Calculated properties

crystal	symmetry	theory	result
SrRhAsF	P4/nmm	r2SCAN meta-GGA	mass density 6.41 g/cm3
MgMnV5O12	P1	r²SCAN+U	Curie point Tc 115 K; molecular-field ordering temperature 193 K; Curie–Weiss θ 81 K; width of the magnon spectrum 147 meV; spin wave stiffness parameter Dsw 76 meV Å²; Aex 1.3 pJ/m